First-principles data

3C-SiC (space group F-43m), H on C's site, charge +3
functional: r2SCAN + T-matrix
remark: not checked against measurements; the defect's scattering is probably a little low; a weak resonance can come from the cell's size; rough, as an atom is too loosely held to be harmonic
resonant frequency of phonon–defect scattering: 4.5 THz